Calculated properties

Calculations on S solute atom at the [1-10]-axis Σ11 symmetric tilt CSL boundary on the (113) plane of fcc Ag (area per solute atom of 0.70 nm²) with r2SCAN (remark: not checked against measurements) yield an energy change on moving the solute from a substitutional site in bulk Ag to the free-surface site where cleavage leaves it of -1.09 eV.